Calculated properties

Mn2Bi3 (R-3c) was studied in DFT-PBEsol, where its net magnetic moment μ equals 1.18 μB per atom.

Y2RuCo (#225) was studied in DFT-PBEsol (remark: without LO-TO splitting), where its highest phonon wavenumber at q = 0 (without LO–TO splitting) equals 188 cm-1.

A P-for-S substitution (site 1 of 2) in ordered AgGaS1.5Te0.5 (#5) (1 in 12) was studied in DFT-HSE06, where its calculated widest band gap in the vicinity of the Fermi level equals 1.166 eV, its calculated electronic gap between occupied and empty levels equals 0.000 eV and its maximum spin magnetic moment on a single atom equals 0.268 μ_B.

Mo3Cr13 (#38) was studied in DFT (LDA), where its electronic DOS in a window of about ±0.4 eV centered on the Fermi energy equals 0.897 states/eV per atom.

MnPdAl2 (P4/mmm) was studied in PET-OMat-S (machine-learned potential), where its formation enthalpy equals -0.57 eV/atom.

ordered Cd0.4Zn0.6S0.8Se0.2 (#119) was studied in DFT-PBEsol, where its formation enthalpy equals -0.69 eV/atom.

Within PET-OMat-S (machine-learned potential), a Cd-for-Pd substitution in SrPdIn (#62) (1 in 8) is found to have a ΔE_sub of 0.98 eV.

Within HSE12s, the (001) face of FePt2 (#139) (5.7 Å film) is found to have an electronic DOS in a window of about ±0.2 eV centered on the Fermi energy of 0.373 states/eV per atom, a spin polarisation of the electronic states near the Fermi level of -21.81 % and a maximum spin magnetic moment on a single atom of 3.691 μ_B.

Within DFT (LDA), Ti6ZnGa (#200) is found to have an electronic DOS in a window of about ±0.4 eV centered on the Fermi energy of 1.193 states/eV per atom.

MnFePtNi3 (P4mm) was studied in DFT-PBEsol, where its a-axis lattice constant equals 2.621 Å, its lattice constant c equals 10.34 Å, its ρ equals 11.27 g cm⁻³, its average distance from each atom to its closest neighbor equals 2.501 Å and its shortest interatomic contact equals 2.463 Å.

Within r2SCAN+rVV10, ZrCoSi (P4/nmm) is found to have an electronic DOS in a window of about ±0.2 eV centered on the Fermi energy of 0.727 states/eV per atom.

Within DFT (LDA), ScTiNi4Al2 (#123) is found to have an electronic DOS in a window of about ±0.4 eV centered on the Fermi energy of 0.680 states/eV per atom.

Within SG4, a W-for-Pd substitution (site 2 of 2) in Ni3Ti-type TiPd3 (1 in 36) (remark: doubtful: the average over energy may be far from the value at the Fermi level itself, and can even change the other way) is found to have an electronic DOS in a window of about ±0.4 eV centered on the Fermi energy of 0.450 states/eV per atom.

Within DFT-PBEsol, the (10-10) face of SrMgAl4 (#191) (16.1 Å film) is found to have a surface energy σ of 1.15 J m⁻².

SrMgPd2 (#166) was studied in DFT (LDA), where its electronic DOS in a window of about ±0.2 eV centered on the Fermi energy equals 0.408 states/eV per atom and its avg. Fermi velocity v_F equals 5.923 10⁵ m/s.

The (100) face of CePtSi (#109) (8.1 Å film) was studied in DFT-r2SCAN, where its electron work function equals 3.56 eV.

BeZnSi2As4 (#5) was studied in r2SCANh, where its calculated VBM–CBM gap equals 1.80 eV.

Within r2SCAN+rVV10, the (10-10) face of CoPt2Ni3 (#164) (9.1 Å film) is found to have an electronic DOS in a window of about ±0.2 eV centered on the Fermi energy of 0.920 states/eV per atom, a spin polarisation of the electronic states near the Fermi level of -59.87 % and a maximum spin magnetic moment on a single atom of 2.214 μ_B.

NaHg2GaO4 (#121) was studied in DFT-HSE06, where its hole effective mass (harmonic mean over directions) equals 0.638 m_e.

TiRh5 (#65) was studied in r2SCAN+D3(BJ), where its volume per atom equals 13.7 Å3/atom.

FrAgSnCl6 (#149) was studied in DFT-PBEsol, where its elastic stiffness c44 equals 5.77 GPa, its highest zone-center phonon frequency of the computed cell equals 288.4 cm-1, its Voigt-Reuss-Hill Poisson ratio ν_VRH equals 0.369, its polycrystalline longitudinal sound velocity equals 2.377 km/s, its polycrystalline shear wave velocity equals 1.084 km/s and its Θ_D (elastic) equals 112.0 K.

Within MACE-MPA-0 (machine-learned potential), neutral antisite Ta on the Ru sublattice (next to 4 Nb, 5 Ru and 4 Ta) in TiTaNbRu3 (#99) (24-atom cell, from the pure elements) is found to have an energy of formation of 0.55 eV.

The (100) face of Nb3B4 (#71) (6.3 Å film) was studied in DFT-HSE06 (remark: doubtful: it includes the strain energy of another functional's geometry), where its surface energy σ equals 3.53 J m⁻².

A Ge-for-Sb substitution in ordered AlAs0.5Sb0.5 (#12) (1 in 18) was studied in DFT (LDA), where its electronic DOS in a window of about ±0.4 eV centered on the Fermi energy equals 0.379 states/eV per atom.